Computed values

Within r2SCAN+rVV10, Ti substituting for Zr in K2PbZrTe4 in P2/m (1 in 4) is found to have a ΔE_sub of 1.2 eV.

Substitutional B on the C site (B_C) (site 1 of 3) in Nb2V2C3 in #160 (1 in 12) was studied in optB88-vdW (remark: doubtful: it includes the strain energy of another functional's geometry), where its ΔE_sub equals 0.5 eV.